First-principles data

MgHf2ZrRh4 (space group R-3m) by r2SCAN => Hf 5d partial density of states at the Fermi level per eV per Hf atom 0.64, Zr 4d partial density of states at the Fermi level per eV per Zr atom 0.66, Rh 4d partial density of states at the Fermi level per eV per Rh atom 0.71
Mg2Co2Ge (space group P4/mbm) by r2SCAN => Co 3d partial density of states at the Fermi level per eV per Co atom 1.40, Ge 4s partial density of states at the Fermi level per eV per Ge atom 0.052, Ge 4p partial density of states at the Fermi level per eV per Ge atom 0.42
Sr6As3F (space group Cmc21) by r²SCAN+rVV10 => Sr 4d partial density of states at the Fermi level per eV per Sr atom 0.37, As 4s partial density of states at the Fermi level per eV per As atom 0.021, As 4p partial density of states at the Fermi level per eV per As atom 0.14, F 2p partial density of states at the Fermi level per eV per F atom 0.030
Sc3Au4Ga4 (space group Immm) by r2SCAN => Sc 3d partial density of states at the Fermi level per eV per Sc atom 0.85, Au 5d partial density of states at the Fermi level per eV per Au atom 0.092, Ga 4s partial density of states at the Fermi level per eV per Ga atom 0.026, Ga 4p partial density of states at the Fermi level per eV per Ga atom 0.28
La6Co13Sb (space group I4/mcm) by r2SCAN => La 5d partial density of states at the Fermi level per eV per La atom 0.50, La 4f partial density of states at the Fermi level per eV per La atom 0.059, Co 3d partial density of states at the Fermi level per eV per Co atom 0.70, Sb 5s partial density of states at the Fermi level per eV per Sb atom 0.013, Sb 5p partial density of states at the Fermi level per eV per Sb atom 0.11
Ti2MnPt (space group Fm-3m) by r2SCAN => Ti 3d partial density of states at the Fermi level per eV per Ti atom 0.92, Mn 3d partial density of states at the Fermi level per eV per Mn atom 1.13, Pt 5d partial density of states at the Fermi level per eV per Pt atom 0.40
HfZrAg6 (space group Pmm2) by r2SCAN => Hf 5d partial density of states at the Fermi level per eV per Hf atom 1.44, Zr 4d partial density of states at the Fermi level per eV per Zr atom 1.72, Ag 4d partial density of states at the Fermi level per eV per Ag atom 0.069
Zr3GeP (space group Cmcm) by r2SCAN => Zr 4d partial density of states at the Fermi level per eV per Zr atom 0.94, Ge 4s partial density of states at the Fermi level per eV per Ge atom 0.015, Ge 4p partial density of states at the Fermi level per eV per Ge atom 0.11, P 3p partial density of states at the Fermi level per eV per P atom 0.072
Ca5Au2Ga2 (space group Cmce) by r2SCAN => Ca 3d partial density of states at the Fermi level per eV per Ca atom 0.52, Au 5d partial density of states at the Fermi level per eV per Au atom 0.030, Ga 4s partial density of states at the Fermi level per eV per Ga atom 0.040, Ga 4p partial density of states at the Fermi level per eV per Ga atom 0.83
Ti6InC (space group R-3) by r2SCAN => Ti 3d partial density of states at the Fermi level per eV per Ti atom 0.82, In 5s partial density of states at the Fermi level per eV per In atom 0.006, In 5p partial density of states at the Fermi level per eV per In atom 0.10, C 2p partial density of states at the Fermi level per eV per C atom 0.10
La2Ni3RhSi4 (space group P-4m2) by r2SCAN => La 5d partial density of states at the Fermi level per eV per La atom 0.65, La 4f partial density of states at the Fermi level per eV per La atom 0.070, Ni 3d partial density of states at the Fermi level per eV per Ni atom 0.37, Rh 4d partial density of states at the Fermi level per eV per Rh atom 0.50, Si 3p partial density of states at the Fermi level per eV per Si atom 0.32
LaAu5 (space group P6/mmm) by r2SCAN => La 5d partial density of states at the Fermi level per eV per La atom 0.84, La 4f partial density of states at the Fermi level per eV per La atom 0.10, Au 5d partial density of states at the Fermi level per eV per Au atom 0.11
Ni6PdPt5 (space group Immm) by r2SCAN => Ni 3d partial density of states at the Fermi level per eV per Ni atom 1.38, Pd 4d partial density of states at the Fermi level per eV per Pd atom 0.51, Pt 5d partial density of states at the Fermi level per eV per Pt atom 0.54
Ta6RhPt (space group Pm-3) by r2SCAN => Ta 5d partial density of states at the Fermi level per eV per Ta atom 0.72, Rh 4d partial density of states at the Fermi level per eV per Rh atom 0.51, Pt 5d partial density of states at the Fermi level per eV per Pt atom 0.46
Pt7Zn12 (space group Pbam) by r2SCAN => Pt 5d partial density of states at the Fermi level per eV per Pt atom 0.16, Zn 3d partial density of states at the Fermi level per eV per Zn atom 0.006
ScCoBC (space group P4/nmm) by r2SCAN => Sc 3d partial density of states at the Fermi level per eV per Sc atom 0.18, Co 3d partial density of states at the Fermi level per eV per Co atom 1.12, B 2p partial density of states at the Fermi level per eV per B atom 0.15, C 2p partial density of states at the Fermi level per eV per C atom 0.18
La3Ni2Sn3 (space group Cmcm) by r2SCAN => La 5d partial density of states at the Fermi level per eV per La atom 0.47, La 4f partial density of states at the Fermi level per eV per La atom 0.056, Ni 3d partial density of states at the Fermi level per eV per Ni atom 0.39, Sn 5s partial density of states at the Fermi level per eV per Sn atom 0.017, Sn 5p partial density of states at the Fermi level per eV per Sn atom 0.24
La3RuAu (space group Pnma) by r2SCAN => La 5d partial density of states at the Fermi level per eV per La atom 0.73, La 4f partial density of states at the Fermi level per eV per La atom 0.077, Ru 4d partial density of states at the Fermi level per eV per Ru atom 0.19, Au 5d partial density of states at the Fermi level per eV per Au atom 0.046
TiPtP (space group Pnma) by r2SCAN => Ti 3d partial density of states at the Fermi level per eV per Ti atom 0.48, Pt 5d partial density of states at the Fermi level per eV per Pt atom 0.077, P 3p partial density of states at the Fermi level per eV per P atom 0.039
Sr2PdZn3Ge4 (space group P-4m2) by r2SCAN => Sr 4d partial density of states at the Fermi level per eV per Sr atom 0.29, Pd 4d partial density of states at the Fermi level per eV per Pd atom 0.34, Zn 3d partial density of states at the Fermi level per eV per Zn atom 0.015, Ge 4s partial density of states at the Fermi level per eV per Ge atom 0.044, Ge 4p partial density of states at the Fermi level per eV per Ge atom 0.43
Sc6HfS8 (space group Fm-3m) by r2SCAN => Sc 3d partial density of states at the Fermi level per eV per Sc atom 0.80, Hf 5d partial density of states at the Fermi level per eV per Hf atom 1.35, S 3p partial density of states at the Fermi level per eV per S atom 0.074
Mg8Ir2Pd (space group Immm) by r2SCAN => Ir 5d partial density of states at the Fermi level per eV per Ir atom 0.46, Pd 4d partial density of states at the Fermi level per eV per Pd atom 0.12
Sc2PdZn5 (space group Cmcm) by r2SCAN => Sc 3d partial density of states at the Fermi level per eV per Sc atom 0.78, Pd 4d partial density of states at the Fermi level per eV per Pd atom 0.14, Zn 3d partial density of states at the Fermi level per eV per Zn atom 0.008
YSc3Ir2 (space group Pmc21) by r2SCAN => Y 4d partial density of states at the Fermi level per eV per Y atom 0.95, Sc 3d partial density of states at the Fermi level per eV per Sc atom 1.12, Ir 5d partial density of states at the Fermi level per eV per Ir atom 0.19
CeCd2 (space group P6/mmm) by r2SCAN => Ce 5d partial density of states at the Fermi level per eV per Ce atom 0.80, Ce 4f partial density of states at the Fermi level per eV per Ce atom 0.55, Cd 4d partial density of states at the Fermi level per eV per Cd atom 0.008
SrMgRh (space group P-62m) by r2SCAN => Sr 4d partial density of states at the Fermi level per eV per Sr atom 0.47, Rh 4d partial density of states at the Fermi level per eV per Rh atom 0.41
La7Pt2Au2 (space group Imm2) by r2SCAN => La 5d partial density of states at the Fermi level per eV per La atom 1.07, La 4f partial density of states at the Fermi level per eV per La atom 0.11, Pt 5d partial density of states at the Fermi level per eV per Pt atom 0.15, Au 5d partial density of states at the Fermi level per eV per Au atom 0.070
Mg5Al (space group P1) by r2SCAN => Al 3p partial density of states at the Fermi level per eV per Al atom 0.42
Ca2PdIn6 (space group P-3m1) by r2SCAN => Ca 3d partial density of states at the Fermi level per eV per Ca atom 0.41, Pd 4d partial density of states at the Fermi level per eV per Pd atom 0.24, In 5s partial density of states at the Fermi level per eV per In atom 0.082, In 5p partial density of states at the Fermi level per eV per In atom 0.36
CrPt9Sn2 (space group P4/mmm) by r2SCAN => Cr 3d partial density of states at the Fermi level per eV per Cr atom 2.81, Pt 5d partial density of states at the Fermi level per eV per Pt atom 0.82, Sn 5s partial density of states at the Fermi level per eV per Sn atom 0.069, Sn 5p partial density of states at the Fermi level per eV per Sn atom 0.14
La2RuGa2 (space group C2/m) by r2SCAN => La 5d partial density of states at the Fermi level per eV per La atom 0.49, La 4f partial density of states at the Fermi level per eV per La atom 0.066, Ru 4d partial density of states at the Fermi level per eV per Ru atom 0.41, Ga 4s partial density of states at the Fermi level per eV per Ga atom 0.023, Ga 4p partial density of states at the Fermi level per eV per Ga atom 0.27
ScMg2Zr (space group P4mm) by r2SCAN => Sc 3d partial density of states at the Fermi level per eV per Sc atom 0.49, Zr 4d partial density of states at the Fermi level per eV per Zr atom 0.44